{"formula": "Bi11In20MoSe48", "sg": "P1", "xc": "HSE", "calculated direct gap E_g^dir [eV]": 1.82}
{"formula": "SiPN3", "sg": "Cc", "xc": "HSE", "calculated direct gap E_g^dir [eV]": 5.85, "volumetric mass density [g/cm3]": 2.99, "energy above the convex hull of competing phases [meV/atom]": 13}
{"formula": "NaSi2N3", "sg": "Cmc21", "xc": "HSE", "calculated direct gap E_g^dir [eV]": 5.89}
{"formula": "YSbSe3", "sg": "Pnma", "xc": "HSE", "calculated direct gap E_g^dir [eV]": 1.43}
{"formula": "Sr2LaGaO5", "sg": "Fmmm", "xc": "HSE", "calculated direct gap E_g^dir [eV]": 5.06, "bandgap calculated with spin–orbit coupling (SOC) [eV]": 4.98}
{"formula": "Hf3SnO8", "sg": "P-1", "xc": "HSEsol", "calculated direct gap E_g^dir [eV]": 5.09, "bandgap calculated with spin–orbit coupling (SOC) [eV]": 5.07, "volumetric mass density [g/cm3]": 9.53, "energy above the convex hull of competing phases [meV/atom]": 43}
{"formula": "CsLuCdSe3", "sg": "Cmcm", "xc": "HSE", "calculated direct gap E_g^dir [eV]": 3.12, "bandgap calculated with spin–orbit coupling (SOC) [eV]": 2.99}
{"formula": "La2O2Te", "sg": "I4/mmm", "xc": "HSE", "calculated direct gap E_g^dir [eV]": 3.06}
{"formula": "Ga2AlAsTe3", "sg": "Cm", "xc": "HSE", "calculated direct gap E_g^dir [eV]": 0.77, "bandgap calculated with spin–orbit coupling (SOC) [eV]": 0.67, "volumetric mass density [g/cm3]": 5.12, "energy above the convex hull of competing phases [meV/atom]": 33}
{"formula": "K2Ta4O11", "sg": "R-3c", "xc": "HSE", "calculated direct gap E_g^dir [eV]": 5.05}
{"formula": "SrAu2SnSe4", "sg": "I222", "xc": "HSE", "calculated direct gap E_g^dir [eV]": 2.13, "bandgap calculated with spin–orbit coupling (SOC) [eV]": 1.86, "volumetric mass density [g/cm3]": 6.42, "energy above the convex hull of competing phases [meV/atom]": -5}
{"formula": "Zn2SiS4", "sg": "I-42m", "xc": "HSE", "calculated direct gap E_g^dir [eV]": 4.38}
{"formula": "rhombohedral barium metatitanate", "xc": "HSE", "calculated direct gap E_g^dir [eV]": 4.15, "expt.": "BaTiO3 (tetragonal, P4mm): smallest direct gap = 3.05 eV (single crystal, 298 K, from k^2 extrapolation, optical absorption edge)"}
{"formula": "NdCu3S3", "sg": "P-31m", "xc": "HSE", "remark": "4f levels left out", "calculated direct gap E_g^dir [eV]": 2.27}
{"formula": "monoclinic SrBiO3", "xc": "HSE", "calculated direct gap E_g^dir [eV]": 2.26, "volumetric mass density [g/cm3]": 7.45, "energy above the convex hull of competing phases [meV/atom]": 11}
{"formula": "YTa3N6", "sg": "P21/m", "xc": "HSE", "calculated direct gap E_g^dir [eV]": 0.97}